Computed values

A surface C atom (bonded to 3 C, and to O of the adsorbate; 0.1 Å above the adsorbate-free surface's top heavy atom) beside reacted H2O (split into OH (on C) and H (on C)) on bare diamond(100), with symmetric dimers (2×1) (surface coverage 0.99 nm⁻²) was studied in r2SCAN ΔSCF on r2SCAN+rVV10 geometries (remark: other products may be lower), where its C 1s core-level binding energy (CLBE, from the surface's pre-adsorption vacuum level, aligned to one measured peak) equals 291.95 eV, its ΔBE(C 1s) vs. the substrate peak equals 1.00 eV, its initial-state term of ΔE_B(C 1s) relative to the substrate line equals 0.78 eV and its core-hole screening contribution to the C 1s BE shift relative to the substrate signal equals 0.22 eV. Within HSE06, a defect pair of substitutional vanadium on the silicon site and hydrogen in an interstitial position in 4H-carborundum (minimum-energy configuration at every charge state) (remark: not checked against measurements) is found to have a P_min (q = +2, E_F at VBM), lowest principal value of the elastic dipole tensor P_ij (P > 0 for expansion) of 2.7 eV, an intermediate principal value of the elastic dipole tensor (positive = expansive) for charge state +2, Fermi level at the VBM of 12.9 eV and a P_1 in the +2 charge state for E_F = E_v (elastic dipole principal values ordered P_1 ≥ P_2 ≥ P_3, positive for dilatation of the crystal) of 12.9 eV. Within r²SCAN, a single interstitial Bi atom in a-NbN (relaxed from the largest voids, site-averaged) (remark: a learned potential made the glass) is found to have a Bader charge of Bi at its equilibrium site of -0.43 e, a Bader atomic volume of Bi in the relaxed resting position of 25.7 Å^3, a magnetic moment on Bi at its relaxed site of 0 μB and a separation of the bismuth atom from its closest neighbor in the relaxed state of 2.64 Å. A Hf atom (in C7H14HfN3; bonded to 3 N and 5 C, and to O of the surface) of the adsorbed product of the step O-Hf(C5H5)(NMe2)2* + N2H4 → O-Hf(C5H5)(NMe2)(NHNH2)* + HNMe2 (earlier: HfCp(NMe2)3 binds at O-H and loses NMe2 as HNMe2) on OH-terminated α-cristobalite SiO2(101) bearing 4.9 single Si–OH groups per square nanometer (surface coverage 0.61 nm⁻²) was studied in HSE06 ΔSCF on r2SCAN+rVV10 geometries (remark: not checked against measurements; the product may have lower forms; less sure for a transition metal in a compound), where its Hf 4f7/2 BE shift vs. Hf bound to 3 N and 5 C in CpHf(NMe2)3 vapor equals 1.22 eV. A Na(Al) center in corundum (aluminum(III) oxide) (charge -1, spin 1/2, about C1 symmetry, nucleus: Al with 6 O at 1.78 to 2.03 Å, 1.96 Å from the atom with the most spin) was studied in HSE06, where its atomic spin population (Voronoi partitioning) equals -0.007 electrons, its PAW-sphere s spin population of the atom equals -0.002 electrons, its p-projected spin magnetization within the atom's PAW sphere equals -0.003 electrons and its d-projected spin magnetization within the atom's PAW sphere equals -0.002 electrons. The recoil ejection of Hf from the surface of a-HfO2 with 6.7 OH per nm², modified by swapping OH for Br at 3.3 per nm² (Hf pushed directly away from the surface along its normal, 5 Hf-O and 2 Hf-Br bonds holding it, 3.55 Å beneath the uppermost atom, 1.19 nm² cell at 0 K) was studied in r2SCAN molecular dynamics (remark: not checked against measurements; a learned potential made the glass), where its estimated outward kinetic energy of the ejected HfBrO(OH) after a recoil of 23.66 eV equals 1.47 eV, its estimated outward kinetic energy of the ejected HfBrO(OH) after a recoil of 26.68 eV equals 3.62 eV and its estimated outward kinetic energy of the ejected HfBrO(OH) after a recoil of 33.35 eV equals 8.74 eV. Within optB88-vdW//rev-vdW-DF2, the reaction Ru(cymene)(tmm)* → Ru(cyclo[C(C(CH3)2)CHCHC(CH3)CHCH])(tmm)* + H* on Ru(0001) precovered with 7.5 O per nm² (1.59 nm² cell, cymene: p-cymene, tmm: trimethylenemethane) (remark: the same calculation in rev-vdW-DF2 missed its lab check on clean surfaces' barriers; the barrier may be too high, as the path starts above the reactants' lowest state) is found to have an intrinsic activation energy of the surface step, from the adsorbed reactant of 1.44 eV and a ΔΔE_TS (covered − clean, each vs. gas phase) of 1.16 eV. Within r2SCAN+rVV10, the reaction N-H* + N-SiHCl2* → (N)2SiHCl* + HCl (later ligand exchange; following N-H* + SiHCl3 → N-SiHCl2* + HCl; the grafted Si is bonded to one NH of the surface) on NH2/NH-terminated β-Si3N4(0001) (6.0 NH2 nm⁻², 6.0 NH nm⁻²) (surface supercell of 1.50 nm²) (remark: this method missed its lab check on barriers; a higher saddle may lie on the way; the saddle covers only a later part of the step; the saddle covers only part of the step) is found to have a reverse barrier height with respect to the products in their adsorbed state of 0.31 eV. Within HSE06, the (Y(Zr) + Y(Zr)) complex in baddeleyite (zirconium(IV) oxide) (charge -1, spin 1/2, about C1 symmetry, nucleus: O with 3 Zr at 2.06 to 2.17 Å, 2.69 Å from the atom with the most spin) (remark: this charge is never the stable one) is found to have a ¹⁷O A_iso of -13.8 MHz, an anisotropic part b of the ¹⁷O hyperfine interaction (A∥ = a_iso + 2b) of -12.6 MHz, a nuclear quadrupole coupling constant of ¹⁷O of -1.52 MHz, an EFG asymmetry (V_xx − V_yy)/V_zz of 0.63, an atomic spin population (Voronoi partitioning) of 0.073 electrons and a PAW-sphere s spin population of the atom of 0.002 electrons. Within HISS, an O vacancy plus H close to the interface between orthorhombic-phase HfO2(100) and amorphous SiO2 (at a depth of 0.7 Å in orthorhombic HfO2, measured from interface 1) (remark: one site in one model; the defect moves or rebonds away from this site; the passivant doesn't stay bonded at the defect; its depth differs with its charge; not checked against measurements) is found to have a detachment energy of hydrogen as a free atom, with the charge state staying at +2 of -0.11 eV, a binding energy (positive if bound) relative to a free H atom (Fermi level at the VBM of orthorhombic HfO2) of 6.30 eV and a binding energy (positive if bound) relative to a free H atom (Fermi level at mid-gap of orthorhombic HfO2) of 2.84 eV. Within r²SCAN, an In(N) center in tetragonal Al1 N2 Ti1 (space group I41/amd, no. 141) (atomically ordered alloy) (remark: not checked against measurements) is found to have a dissolution energy of In with bulk In and N2 as reference states of 14.35 eV. Within G0W0@ωB97X-D3(BJ)//ωB97X-D3(BJ), gaseous Ga(MeCp)Me (name: methyl(methylcyclopentadienyl)gallium) (remark: not checked against measurements) is found to have a binding energy of occupied level 1, counted from the highest, with levels of like energy grouped of 6.8 eV, a binding energy of occupied level 2, counted from the highest, with levels of like energy grouped of 8.1 eV, a binding energy of occupied level 3, counted from the highest, with levels of like energy grouped of 8.5 eV, a binding energy of occupied level 4, counted from the highest, with levels of like energy grouped of 8.7 eV, a binding energy of occupied level 5, counted from the highest, with levels of like energy grouped of 10.6 eV and a binding energy of occupied level 6, counted from the highest, with levels of like energy grouped of 11.4 eV. Re migration by the interstitial mechanism in Ta4N3 (space group I4/mmm) (vacancy-ordered rock-salt structure) was studied in RPBE on r2SCAN geometries (remark: not checked against measurements), where its migration energy for three-dimensional diffusion equals 2.49 eV and its solution energy at the highest saddle point, relative to bulk Re equals 10.37 eV. Within rev-vdW-DF2, CH2C(CH)CH2 adsorbed on Hf/N-terminated HfN(100) is found to have a sum of net atomic Bader charges over the adsorbate of -1.57 e, an adsorption-induced work function change at a coverage of one adsorbate per 1.03 nm² of 0.62 eV and a highest adsorbate normal-mode frequency (harmonic approximation) of 3033 1/cm. Within harmonic transition-state theory on r2SCAN+rVV10//rev-vdW-DF2, the reaction IrCp(CO)2* → IrCp(CO)* + CO* on Ir(111) precovered with 5.0 O per nm² (A = 1.61 nm²) (remark: the same calculation in rev-vdW-DF2 missed its lab check on clean surfaces' barriers; an adsorbate's ring lies on the surface, and has nearly left its metal; may be too fast, as any rise to the separated fragments isn't counted) is found to have a decadic logarithm of the forward rate coefficient in s⁻¹ at 200 °C of 7.3, a decadic logarithm of the forward rate coefficient in s⁻¹ at 300 °C of 8.3 and a decadic logarithm of the forward rate coefficient in s⁻¹ at 400 °C of 9.0. Within LAK on r2SCAN geometries, an O atom (bonded to 1 In, 1 Ga and 1 Zn; 3.28 Å from the defect) at an O vacancy holding one H (charge -1; as H on metal; the missing O was bonded to 2 In, 1 Ga and 1 Zn; nearest metals Ga at 1.8 Å, In at 2.1 Å, In at 2.2 Å, Zn at 2.2 Å and In at 3.5 Å) in amorphous In-Ga-Zn oxide (In:Ga:Zn = 5:1:3) (remark: such values missed their lab check; a learned potential made the glass; it may ionize in a larger cell; metals trap two of the electrons, and in HSE06 such forms are almost never as stable as charge +1) is found to have a C_Q (e²qQ/h) of ¹⁷O of 4.27 MHz. Within HSE06, the (P(Si) + V(Zr)) complex in zircon (ZrSiO4) (charge 0, spin 1/2, about C1 symmetry, nucleus: Si with 4 O at 1.63 Å, 3.46 Å from the atom with the most spin) (remark: this charge is never the stable one; the isotropic part lacks core polarization) is found to have an A_iso(²⁹Si) of 1.08 MHz and a ²⁹Si anisotropic hyperfine parameter b (with A∥ = a + 2b) of -0.38 MHz. Within r²SCAN, substitutional Ti on an Mo site at the coincidence interface between tetragonal MoSi2(110) and Si-terminated cubic 3C-SiC(111) (interfacial solute density of one atom per 0.71 nm², 4:9 surface cells in coincidence at 0.1°, SiC side strained by -2% and -2.3%) (remark: this method missed its lab check; an idealized interface, with no sites tried inside the SiC; includes a transfer of charge that parted faces wouldn't have) is found to have a Rice-Wang strengthening energy per solute atom (positive = strengthening, negative = embrittling), solute remaining on the SiC surface of 1.92 eV and a solute effect on work of separation, ΔW_sep per unit area, solute on the SiC cleavage surface of 0.43 J/m2. Cleavage on the (10-10) plane of InN (space group P63mc) (wurtzite structure, cut between atomic planes 2.05 Å apart, with In and N outermost on both sides) was studied in r2SCAN+rVV10 on r2SCAN geometries (remark: not checked against measurements), where its ideal work of separation to form two surfaces relaxed with (1×1) periodicity equals 3.24 J/m2, its unrelaxed work of separation (both surfaces combined) equals 3.77 J/m2 and its critical stress σ_c for rigid cleavage, estimated at the r²SCAN peak-stress opening equals 26.1 GPa. Within rev-vdW-DF2, the TaF5* → TaF4* + F* step on Al-terminated Al3Ta(110) at a CH3 precoverage of 7.2 nm⁻² (A = 1.4 nm²) (remark: this method missed its lab check on clean surfaces' barriers; the layer has a lower arrangement that the search missed; the saddle has no imaginary mode on a rigid slab; the layer rearranges into a lower form than its reference) is found to have a ΔΔE_TS (covered − clean, each vs. gas phase) of 1.85 eV. A Ga atom (bonded to 4 O; 2.40 Å from the defect) at an O vacancy holding two H (charge +2; as one H on metal and a hydroxyl; the missing O was bonded to 3 Ga; nearest metals Ga at 1.8 Å, Ga at 2.0 Å, Ga at 2.2 Å, Ga at 3.1 Å and Zn at 3.6 Å) in gallium zinc oxide (amorphous, 5 Ga per 1 Zn) was studied in LAK on r2SCAN geometries (remark: such values missed their lab check; a learned potential made the glass; the sign means little, as η is near 1), where its ⁷¹Ga quadrupolar coupling constant C_Q equals 12.3 MHz. Within HISS, O_C with added H near the interface of SiO2 on the 4H polytype of SiC, (11-20) face (depth 2.5 Å in 4H-SiC, interface 1) (remark: one site in one model; a metastable level in HSE06; the same calculation in HSE06 missed its lab check) is found to have a Fermi level above the 4H-SiC VBM at which charge states +1 and 0 have equal formation energy of 3.33 eV and a Fermi level above the 4H-SiC VBM at which charge states 0 and -1 have equal formation energy of 2.77 eV. Within HSE06, a Tc atom occupying a Ga lattice site in zincblende GaP (ground-state structure at each charge state q) (remark: a doubtful electronic state; not checked against measurements) is found to have a formation energy relative to the unstrained crystal at -1.5% hydrostatic volume strain, charge +1, Fermi energy at the valence band edge of -2 meV, a formation energy relative to the unstrained crystal at +1.5% hydrostatic volume strain, charge +1, Fermi energy at the valence band edge of 3 meV, a change in defect formation energy at -2% biaxial strain in the (001) plane, most favorable orientation, charge state +1, Fermi level at the VBM of 50 meV, a change in defect formation energy at +2% biaxial strain in the (001) plane, most favorable orientation, charge state +1, Fermi level at the VBM of 127 meV, a change in defect formation energy at -1% strain under uniaxial stress along [110] for charge state +1, most favorable orientation, Fermi level at the VBM of 60 meV and a change in defect formation energy at +1% strain under uniaxial stress along [110] for charge state +1, most favorable orientation, Fermi level at the VBM of 32 meV. Within one-shot HSE06 on r2SCAN+rVV10 orbitals and geometries, a free-standing (011) film of 8 cation layers cut from polar orthorhombic (Pca21) Hf0.5Zr0.5O2 (polar axis c, Hf and Zr in alternate planes, with 1 H2O taken up on each face per 37 Å² cell) (remark: not checked against measurements; the bare film is only metastable; it may have no barrier to the lower form; sensitive to the arrangement of H; only metastable) is found to have a change in ionization potential relative to the bare film (from the bulk VBM, averaged over both surfaces) of 0.70 eV. Within PBEsol on HSE06 geometries, the (Hf(Y) + H(i)) complex in cubic yttrium sesquioxide (charge +1, spin 1/2, on the Y site with 6 O at a mean 2.28 Å, about C1 symmetry, nucleus: Hf with 6 O at 2.11 to 2.12 Å, part of the defect, 4.42 Å from the atom with the most spin) (remark: this charge is never the stable one) is found to have an atomic spin population (Voronoi partitioning) of 0.002 electrons. Within r²SCAN, interstitial H near the amorphous SiO2/β-Ga2O3(010) interface (0.0 Å into the β-Ga2O3 from interface 2, bonded to 1 O at charge +1, bonded to 1 Ga at charge -1, Fermi level at the VBM of β-Ga2O3, against H2 molecules) (remark: one site in one model; the H stays a proton, with its electrons on the stack's own atoms; not checked against measurements) is found to have a formation energy, charge state 0 of -0.63 eV. Within r2SCAN+rVV10, the reaction Al-O + H2O → Al-OH + H-O of one molecule with one Al-O bond in glassy LaAlO3 (at one 1.76 Å bond picked for a low transition state and for a low product, with the attacked Al bonded to 4 O, and the leaving O to 2 Al and 1 La at angles of 95° and 121° to the bond) (remark: not checked against measurements; a learned potential made the glass; other bonds change too; the search is unsure in glasses with a metal; the energy may include a settling of the glass) is found to have a pre-reactive complex energy relative to the separated reactants (free molecule and empty glass) of -0.39 eV. the aqueous cleavage of the Si-O bond of Si(OSi(OH)3)F2-OSi(OH)3 (a cluster model of SiO2) by HF2⁻ (3 further explicit waters, etchant at 1 mol/L, associative path) was studied in ωB97M-V/C-PCM//B3LYP-D4 (remark: this method missed its lab check; in ωB97M-V/SMD it lies below a neighboring minimum, so is no barrier from that side), where its G_rel of the 3rd TS (H transfer, T = 25 °C, zero at separated reactants) equals -5.2 kJ mol⁻¹. A suspended (001)-oriented film, 2.98 nm in thickness, of orthorhombic titanium disilicide (space group Fddd, no. 70) (a < b < c, 14 atomic layers thick, ordered H adlayer on the top surface at 5.1 atoms/nm²) was studied in PBEsol on rescaled r2SCAN geometries (remark: this method missed its lab check on elements' work functions), where its average work function of the top and bottom surfaces equals 3.84 eV. A surface Mo atom (bonded to H and 10 Mo, and to Si of the adsorbate; level with the adsorbate-free surface's top heavy atom; one of 3 alike) beside intact adsorbed SiH3Cl on clean Mo(110) (surface coverage 0.89 nm⁻²) was studied in RPBE ΔSCF on r2SCAN+rVV10 geometries (remark: its lab check passed, but had no case like this; at best metastable, as a reacted form is lower), where its Mo 3d5/2 BE (vs. E_F, one-point calibration to experiment) equals 227.65 eV and its ΔBE(Mo 3d5/2) vs. the substrate peak equals -0.25 eV. hexagonal tungsten monocarbide (space group P-6m2, no. 187) (WC-type phase, under pure shear stress on (11-20) along [0001]) was studied in RPBE (remark: the same calculation in r2SCAN missed its lab check), where its τ_ideal (true shear stress, first peak) equals 38.2 GPa. A Zn atom (with a share of the trapped electrons; neighbours O at 1.86 and 2.01 Å; H at 2.00 Å; nearest metal In at 2.57 Å; 2.0 Å from the defect) at an O vacancy holding one H (charge -1; as H on metal; the missing O was bonded to 1 In and 3 Zn; nearest metals Zn at 1.7 Å, Zn at 1.9 Å, Zn at 2.0 Å, In at 2.4 Å and Zn at 3.6 Å) in amorphous In-Ga-Zn-O (In:Ga:Zn = 1:1:4) was studied in r²SCAN (remark: a learned potential made the glass; it may ionize in a larger cell; metals trap two of the electrons, and in HSE06 such forms are almost never as stable as charge +1; includes a lasting rearrangement of the glass), where its n_s(defect) − n_s(no defect) within the same atom's sphere equals 0.06.